Calculated properties

Crystal; Space group; System; Method; Remark; Result
pristine rhodium (111) substrate; -; B atom (bonded to 3 Cl, and to Rh of the surface) of intact adsorbed BCl3, coverage 1.01 per nm²; PBEsol ΔSCF on r2SCAN+rVV10 geometries; "not checked against measurements; at best metastable, as a reacted form is lower"; E_B(B 1s) + Φ(adsorbate-free surface) − E_B(B 1s of B bonded to 3 Cl in gas-phase BCl3) -3.55 eV
wurtzite aluminum nitride; P63mc, no. 186; pair made of a N-site vacancy and a B atom occupying an Al lattice site, charge +3, atom: B with 3 N at 1.52 to 1.53 Å, part of the defect; HSE06 ΔSCF on r2SCAN geometries; such values missed their lab check, which had only other elements; B 1s core-level shift with respect to B_Al in the 0 charge state 1.42 eV
diamond-cubic germanium; Fd-3m, no. 227; pair made of a substitutional Si impurity and a substitutional B impurity, at the measured lattice, charge -1, atom: B with 1 Si at 2.08 Å and 3 Ge at 2.15 to 2.16 Å, part of the defect; HSE06 ΔSCF on r2SCAN geometries; "such values missed their lab check, which had only other elements; one k-point can split like atoms by about 0.3 eV"; B 1s core-level shift with respect to B_Ge in the -1 charge state -0.09 eV
Si2N2O; Cmc21; B on Si's site next to a vacancy of O, charge -1, atom: B with 3 N at 1.49 to 1.50 Å, part of the defect; r2SCAN ΔSCF; such values missed their lab check, which had only other elements; "B 1s core-level shift with respect to B_Si in the -1 charge state -0.45 eV; initial-state contribution to the B 1s core-level shift relative to substitutional B on the Si site in charge state -1 0.02 eV; final-state screening term in ΔE_B(B 1s) relative to B_Si(q = -1) -0.47 eV"
pristine ruthenium (0001) substrate; -; "B atom (in BCl2; bonded to 2 Cl, and to 3 Ru of the surface) of the adsorbed product of the step BCl3 → BCl2* + Cl*, coverage 0.99 per nm²"; PBEsol ΔSCF on r2SCAN+rVV10 geometries; "not checked against measurements; the product may have lower forms"; E_B(B 1s) + Φ(adsorbate-free surface) − E_B(B 1s of B bonded to 3 Cl in gas-phase BCl3) -4.41 eV
bare Ir(111); -; "B atom (in B2H3; bonded to 2 H and B, and to 2 Ir of the surface; one of 2 alike) of reacted B2H6 (split into B2H3 (on Ir) and 3 × H (on Ir)), coverage 0.98 per nm²"; RPBE ΔSCF on r2SCAN+rVV10 geometries; "not checked against measurements; other products may be lower"; B 1s core-level shift (CLS) referenced to B with 4 H and one B as neighbors in the free B2H6 molecule, with the surface's pre-adsorption work function added -2.75 eV
hexagonal boron nitride; -; N-site vacancy, at the measured lattice, charge -1, atom: B with 2 N at 1.57 Å and 2 B at 2.03 to 2.06 Å, 1.1 Å from the defect; PBEsol ΔSCF on r2SCAN geometries; such values missed their lab check, which had only other elements; binding-energy shift of the B 1s photoemission peak from its position in the defect-free material -1.64 eV
diamond cubic silicon; Fd-3m, no. 227; pair made of a substitutional Bi impurity and a substitutional B impurity, charge 0, atom: B with 3 Si at 2.06 to 2.07 Å and 1 Bi at 2.40 Å, part of the defect; PBEsol ΔSCF on r2SCAN geometries; "such values missed their lab check, which had only other elements; one k-point can split like atoms by about 0.3 eV"; B 1s core-level shift with respect to B_Si in the -1 charge state 0.63 eV
bare monoclinic HfO2(-111); -; "B atom (bonded to 4 H and B; one of 2 alike) of intact adsorbed B2H6, coverage 0.76 per nm²"; HSE06 ΔSCF on r2SCAN+rVV10 geometries; "not checked against measurements; at best metastable, as a reacted form is lower"; BE(B 1s) − BE(B 1s, B bonded to 4 H and B in B2H6 gas) -0.71 eV
a-Al2O3 with OH coverage of 7.2 nm⁻²; -; B atom (bonded to 3 F, and to O of the surface) of intact adsorbed BF3, coverage 0.90 per nm²; r2SCAN ΔSCF on r2SCAN+rVV10 geometries; "not checked against measurements; one small patch, and a learned potential made the glass; the surface is metastable, as it has a lower form; a bond of the surface opens"; "shift in B 1s core ionisation energy relative to boron attached to 3 F in BF3 gas -3.22 eV; initial-state contribution to the B 1s core-level shift relative to B bonded to 3 F in gas-phase BF3 -1.27 eV; core-hole screening part of the B 1s CLS relative to B coordinated to 3 F in an isolated BF3 molecule -1.95 eV"
4H-silicon carbide; -; pair made of a F atom occupying a C lattice site and a B atom occupying a C lattice site, 4H polytype, charge +2, on the C site with 4 Si at 1.89 Å and the C site with 4 Si at 1.88 to 1.90 Å, atom: B with 4 Si at 1.84 to 1.97 Å, part of the defect; r2SCAN ΔSCF; such values missed their lab check, which had only other elements; "B 1s core-level shift with respect to B_Si in the -1 charge state -2.32 eV; initial-state contribution to the B 1s core-level shift relative to substitutional B on the Si site in charge state -1 -2.06 eV; final-state screening term in ΔE_B(B 1s) relative to B_Si(q = -1) -0.26 eV"
dried amorphous SiO2 substrate with exposed, strained silicon sites and 1.4 × 10¹⁴ free OH groups per cm²; -; B atom (bonded to 3 F, and to O of the surface) of intact adsorbed BF3, coverage 0.69 per nm²; PBEsol ΔSCF on r2SCAN+rVV10 geometries; "not checked against measurements; one small patch, and a learned potential made the glass; the surface is metastable, as it has a lower form; at best metastable, as a reacted form is lower"; shift in B 1s core ionisation energy relative to boron attached to 3 F in BF3 gas -3.23 eV
wurtzite gallium nitride; P63mc, no. 186; pair made of a N interstitial and a B atom occupying a Ga lattice site, charge -1, atom: B with 4 N at 1.44 to 1.70 Å, part of the defect; PBEsol ΔSCF on r2SCAN geometries; such values missed their lab check, which had only other elements; B 1s core-level shift with respect to B_Ga in the 0 charge state -1.46 eV
bare Al(111); -; B atom (bonded to 3 Cl, and to Al of the surface) of intact adsorbed BCl3, coverage 0.91 per nm²; r2SCAN ΔSCF on r2SCAN+rVV10 geometries; not checked against measurements; "E_B(B 1s) + Φ(adsorbate-free surface) − E_B(B 1s of B bonded to 3 Cl in gas-phase BCl3) -4.88 eV; initial-state component of the B 1s XPS chemical shift with respect to B coordinated by 3 Cl in gaseous BCl3, after addition of the adsorbate-free substrate's work function -1.64 eV; core-hole relaxation component of the boron 1s binding energy shift relative to B bonded to 3 Cl in an isolated BCl3 molecule, vacuum-aligned by adding the work function of the adsorbate-free slab -3.24 eV"
cubic boron arsenide; F-43m, no. 216; C atom occupying an As lattice site, charge -1, atom: B with 1 C at 1.73 Å and 3 As at 2.14 Å, 1.7 Å from the defect; PBEsol ΔSCF on r2SCAN geometries; such values missed their lab check, which had only other elements; binding-energy shift of the B 1s photoemission peak from its position in the defect-free material -0.14 eV
β-silicon nitride; P63/m, no. 176; pair made of a N-site vacancy and a B atom occupying a Si lattice site, charge +2, on the N site with 3 Si at 1.73 Å, atom: B with 3 N at 1.47 to 1.50 Å, part of the defect; HSE06 ΔSCF on r2SCAN geometries; such values missed their lab check, which had only other elements; B 1s core-level shift with respect to B_Si in the -1 charge state 1.38 eV
pristine tungsten (110) substrate; -; B atom (bonded to 3 Cl, and to 3 W of the surface) of intact adsorbed BCl3, coverage 0.88 per nm²; r2SCAN ΔSCF on r2SCAN+rVV10 geometries; "not checked against measurements; at best metastable, as a reacted form is lower"; "E_B(B 1s) + Φ(adsorbate-free surface) − E_B(B 1s of B bonded to 3 Cl in gas-phase BCl3) -3.28 eV; initial-state component of the B 1s XPS chemical shift with respect to B coordinated by 3 Cl in gaseous BCl3, after addition of the adsorbate-free substrate's work function -0.14 eV; core-hole relaxation component of the boron 1s binding energy shift relative to B bonded to 3 Cl in an isolated BCl3 molecule, vacuum-aligned by adding the work function of the adsorbate-free slab -3.14 eV"
cubic diamond (carbon); -; pair made of a substitutional N impurity and a substitutional B impurity, charge 0, atom: B with 3 C at 1.57 Å and 1 N at 1.60 Å, part of the defect; PBEsol ΔSCF on r2SCAN geometries; such values missed their lab check, which had only other elements; B 1s core-level shift with respect to B_C in the -1 charge state 2.17 eV
pristine molybdenum (110) substrate; -; "B atom (in B2H5; bonded to 3 H and B, and to 3 Mo of the surface) of reacted B2H6 (split into B2H5 (on Mo) and H (on Mo)), coverage 0.89 per nm²"; PBEsol ΔSCF on r2SCAN+rVV10 geometries; "not checked against measurements; other products may be lower"; B 1s core-level shift (CLS) referenced to B with 4 H and one B as neighbors in the free B2H6 molecule, with the surface's pre-adsorption work function added -2.91 eV
bare Co(0001); -; "B atom (in B2H5; bonded to 3 H and B, and to 3 Co of the surface; one of 2 alike) of reacted B2H6 (split into B2H5 (on Co) and H (on Co)), coverage 1.19 per nm²"; PBEsol ΔSCF on r2SCAN+rVV10 geometries; "not checked against measurements; other products may be lower"; B 1s core-level shift (CLS) referenced to B with 4 H and one B as neighbors in the free B2H6 molecule, with the surface's pre-adsorption work function added -3.01 eV
clean CoSi2(111) surface with Si–Co–Si trilayer termination; -; "B atom (in B2H5; bonded to 3 H and B, and to Si and Co of the surface) of reacted B2H6 (split into B2H5 (on Co and Si) and H (on Co)), coverage 0.91 per nm²"; r2SCAN ΔSCF on r2SCAN+rVV10 geometries; "not checked against measurements; other products may be lower"; "B 1s core-level shift (CLS) referenced to B with 4 H and one B as neighbors in the free B2H6 molecule, with the surface's pre-adsorption work function added -1.86 eV; initial-state B 1s CLS vs B bonded to 4 H and B in B2H6(g), with the adsorbate-free surface work function Φ added 1.99 eV; core-hole screening contribution to the B 1s XPS shift from B coordinated to 4 H and B in B2H6 vapor with the pre-adsorption surface work function added -3.85 eV"